Computed values

| compound | symmetry | case | functional | result |
|---|---|---|---|---|
| GaAlSb2 | R3m | - | a fit to the RPA's screening (on r²SCAN's bands) | screening parameter μ 1.14 Å⁻¹ |
| monoclinic FeAsO4 | - | - | r²SCAN+U, with HSE06's ε∞ | static dielectric constant ε0 9.6 |
| Ag2GaBS4 | I-4 | - | the Bethe-Salpeter equation for an X-ray absorption spectrum (on r²SCAN's bands) | S K-edge XANES first-peak cross section (BSE) 0.23 Mb |
| LiPrTe | P4/nmm | - | r²SCAN | formation energy from the elements -1.12 eV atom⁻¹ |
| Cu4TiSe4 | P-43m | - | r²SCAN | net magnetic moment μ 0.00 μB per atom |
| Cu2CdGeTe2S2 | C2 | temperature: 600, bands: hse06, carriers: holes, doping: 19 | phonons at Γ and the response to a field (r²SCAN+rVV10) | low-frequency dielectric constant used as input to AMSET 13.8; ħω_po 24 meV |
| cubic KNbO3 | - | (210) surface plane | r²SCAN | surface formation energy 1.02 J/m^2 |
| Nb3GaN | Cmcm | - | r²SCAN | bulk modulus 220 GPa |
| Sr2CuSb2O8 | C2/m | - | r²SCAN+U | rigidity modulus 34 GPa; Young's modulus 93 GPa |
| CoPd2F9 | P321 | - | r²SCAN | atomic volume 13.3 Å^3/atom |
| CuAgZn2 | Fm-3m | - | r²SCAN | density 8.94 g/cc; decomposition energy (negative if stable) 69 meV per atom; E_coh 2.45 eV atom⁻¹; density of states at the Fermi level 0.23 per eV per atom |
| Cd4SeS3 | Pmn21 | - | HSE06 | calculated direct band gap 2.04 eV |